DFT results

We ran GGA-PBEsol on BN [F-43m] (+2.4% uniaxial strain along [001]) and found that its lowest zone-center optical phonon frequency (negative if imaginary) is 1019 cm-1.

When TaW7 [P4/mmm] is calculated with r²SCAN, the formation enthalpy is -0.1 eV per atom.

We ran HISS on GaIr2YCa [Imm2, #44] and found that its volume per atom is 20 Å³/atom.

We ran AFQMC on calcium peroxide (CaO2) [Cmcm, #63] and found that its atomization energy per atom is 4.524 eV per atom.

When AlCa3O4F [I4/mcm, #140] is calculated with SevenNet-0+D3(BJ) (machine-learned potential), the bulk elastic modulus is 105 GPa.

We ran PET-OMat-S (machine-learned potential) on HfSr2O4 [Pbam, #55] (remark: without LO-TO splitting) and found that its highest phonon wavenumber at q = 0 (without LO–TO splitting) is 615 cm-1.

When AgLi3Si2O6 [P21, #4] is calculated with SevenNet-0 (machine-learned potential), the lowest zone-center optical phonon frequency (negative if imaginary) is 45.82 cm-1.

When PtTaS3Se [P3m1, #156] is calculated with revTPSS (remark: doubtful: it includes the strain energy of another functional's geometry), the formation enthalpy is -0.3 eV per atom.

When CdZnTe2 [I-42d] is calculated with bond-order (force field), the volume per atom is 31 Å³/atom.

We ran r²SCAN on InHgRbBr6 [P312, #149] and found that its formation enthalpy is -1.2 eV per atom.

We ran GGA-PBEsol on ordered SrRu2Si1.5Ge0.5 [Amm2, #38] (at 7.5 gigapascals) and found that its volume per atom is 17 Å³/atom.

When Ni2Pt7 [P-31m, #162] (at 7.5 gigapascals) is calculated with HSEsol, the volume per atom is 14 Å³/atom.

We ran GGA-PBEsol on chalcopyrite MgSiAs2 [I-42d] (+3% biaxial strain in the (001) plane, other dimensions held) and found that its strain energy is 17.70 meV/atom and its average in-plane stress (tensile positive) is 3.808 GPa.

When InAg6Sb [P-6m2, #187] is calculated with r²SCAN, the phonon resistivity ρph perpendicular to c at room temperature is 15.38 μΩ·cm, the phonon-limited resistivity along the c axis at room temperature is 12.53 μΩ·cm, the total EPC strength λ is 0.362 and the electron mean free path (EMFP) at room temperature is 11.39 nm.

We ran r²SCAN on strontium stannate (SrSnO3) [Cmcm, #63] (uniaxial [100] strain of -1.6%) and found that its theoretical band gap is 3.2 eV. As measured, unstrained SrSnO3 (Pnma) has a band gap of 4.0 eV (approximate value).

We ran PET-OMat-S (machine-learned potential) on CrYF6 [R-3, #148] (biaxial ε∥ = -3%, (0001) plane) (remark: without LO-TO splitting) and found that its highest phonon wavenumber at q = 0 (without LO–TO splitting) is 602 cm-1.

When Cd4BeSSe4 [Imm2, #44] is calculated with GGA-PBEsol, the average electron effective mass is 0.10 m_0.

When WRb3O3F3 [R3, #146] is calculated with PET-MAD-S 1.6 (machine-learned potential), the volume per atom is 19 Å³/atom.

We ran HSE on HfV4Mo3 [P4/mmm] and found that its electronic DOS in a window of about ±0.2 eV centered on the Fermi energy is 0.923 states/eV per atom.

We ran OFR2 on ordered Mg3Al0.5In0.5 [P4/mmm, #123] and found that its theoretical band gap is 0.0 eV.

When SnCd4Te5 [R-3m, #166] is calculated with LDA (remark: without LO-TO splitting), the highest phonon wavenumber at q = 0 (without LO–TO splitting) is 148 cm-1.

We ran PET-OMAD-S (machine-learned potential) on GaIn2As2Sb [Cm, #8] and found that its volume per atom is 28 Å³/atom.

When CGe2Pb5 [I-42m, #121] is calculated with PBEsol+D3(BJ) (remark: doubtful: it includes the strain energy of another functional's geometry), the formation enthalpy is 0.7 eV per atom.

We ran vdW-DF2 on ordered InP0.5As0.25Sb0.25 [P3m1, #156] (biaxial ε∥ = -1%, (0001) plane) and found that its strain energy is 1.806 meV/atom and its average in-plane stress (tensile positive) is -0.895 GPa.

We ran LDA on Na2CdGeSe2S2 [C2] (remark: doubtful: it includes the strain energy of another functional's geometry) and found that its mixing energy relative to Na2CdGeSe4 and Na2CdGeS4 in the I-42m structure is 4.067 meV/atom.

When AuCaN [P42/mmc, #131] is calculated with GGA-PBEsol, the bulk elastic modulus is 99 GPa.

We ran GGA-PBEsol on In4Al3As2Bi5 [R3m, #160] and found that its C44 is 16.19 GPa, its VRH Poisson's ratio is 0.320, its polycrystalline P-wave velocity is 3.225 km/s, its aggregate shear-wave velocity VS is 1.658 km/s and its θD from the mean sound velocity is 173.3 K.

When L12 Ni3Cr is calculated with MACE-MPA-0 (machine-learned potential), the maximum zone-centre phonon frequency ω_max of the modelled cell is 292.6 cm-1.

We ran LDA on H5NCl2 [Imm2, #44] and found that its formation enthalpy is -0.8 eV per atom.

We ran WC on scandium monogermanide (ScGe) [Pnma, #62] and found that its electronic DOS in a window of about ±0.2 eV centered on the Fermi energy is 0.474 states/eV per atom.

When Zn2ZrMg [Amm2, #38] is calculated with LDA, the formation enthalpy is -0.2 eV per atom.

When Zn2TiSb [P4/mmm, #123] is calculated with BLYP, the electronic DOS in a window of about ±0.2 eV centered on the Fermi energy is 0.776 states/eV per atom.